Calculated properties

## CuFePt6 (Fm-3m), Vac_{Fe}[0], 32 atoms per supercell
GGA-PBEsol results
remark: not the ground state; doubtful
total spin magnetic moment of the cell: 10.88 μ_B

## Sr3BeN2O (P4/mmm), neutral Be vacancy, 28-atom cell
GGA-PBEsol results
remark: doubtful: the moment doesn't fit the electron count, so bands are partly filled on this k-mesh
total spin magnetic moment of the cell: 1.556 μ_B
max. atomic spin moment m_s: 0.641 μ_B

## Al3GaIn3N7 (R3m), In_{i}[0], 42 atoms per supercell
r2SCAN+rVV10 results
remark: doubtful
total spin magnetic moment of the cell: 0.250 μ_B
max. atomic spin moment m_s: 0.026 μ_B

## RaCd2P2 (P-3m1), Ge substituting for P, 1 in 12
GGA-PBEsol results
remark: doubtful: the moment doesn't fit the electron count, so bands are partly filled on this k-mesh
total spin magnetic moment of the cell: 0.549 μ_B
max. atomic spin moment m_s: 0.081 μ_B

## BiNiF6 (R-3), Mn substituting for Ni, 1 in 4
HSE results
remark: doubtful
total spin magnetic moment of the cell: 7 μ_B

## spinel nickel germanate, Mn_{Ge}, substituted fraction x = 1/8
GGA-PBEsol results
total spin magnetic moment of the cell: 34.92 μ_B

## elpasolite cesium sodium yttrium chloride, Se_{Cl}, substituted fraction x = 1/24
r²SCAN results
total spin magnetic moment of the cell: 1 μ_B
max. atomic spin moment m_s: 0.664 μ_B

## AgF11FeZr2 (C2/m), Y_{Zr}, substituted fraction x = 1/4
r2SCAN+rVV10 results
total spin magnetic moment of the cell: 9 μ_B
max. atomic spin moment m_s: 3.952 μ_B

## CuLiO4Sr2 (P4/mmm), Vac_{Cu}[0], 32 atoms per supercell
PBEsol+SOC results
remark: doubtful: the moment doesn't fit the electron count, so bands are partly filled on this k-mesh
total spin magnetic moment of the cell: 2.778 μ_B
max. atomic spin moment m_s: 0.408 μ_B
largest orbital moment magnitude on any atom: 0.008 μ_B

## Mo3Se6Te2W (Pmm2), Sb_{Te}, substituted fraction x = 1/4
rev-vdW-DF2 results
remark: doubtful: the cell isn't fully relaxed
total spin magnetic moment of the cell: 0.750 μ_B
max. atomic spin moment m_s: 0.108 μ_B

## ordered In0.625Al0.375As (Cm), Vac_{In}[0] (site 2 of 5), 32 atoms per supercell
DFT-LDA results
remark: doubtful
total spin magnetic moment of the cell: 0.494 μ_B
max. atomic spin moment m_s: 0.334 μ_B

## ST12 germanium, Mn_{Ge} (site 1 of 2), substituted fraction x = 1/48
DFT-LDA results
total spin magnetic moment of the cell: 3 μ_B
max. atomic spin moment m_s: 3.273 μ_B

## Li8N2Te (I4_1md), As_{Te}, substituted fraction x = 1/4
DD-r2SCANH results
remark: doubtful
total spin magnetic moment of the cell: 1 μ_B

## pyrite-type N2Si, Cd_{Si}, substituted fraction x = 1/16
GGA-PBEsol results
total spin magnetic moment of the cell: 1.938 μ_B
max. atomic spin moment m_s: 0.235 μ_B

## BiCaNa3Sb2Sr2 (Amm2), Vac_{Na}[0] (site 2 of 2), 36 atoms per supercell
GGA-PBEsol results
remark: doubtful
total spin magnetic moment of the cell: 0.104 μ_B
max. atomic spin moment m_s: 0.030 μ_B

## wurtzite ZnO (P63mc), Nb substituting for Zn, 1 in 18
r²SCAN results
remark: doubtful: the moment doesn't fit the electron count, so bands are partly filled on this k-mesh
total spin magnetic moment of the cell: 2.037 μ_B
max. atomic spin moment m_s: 1.479 μ_B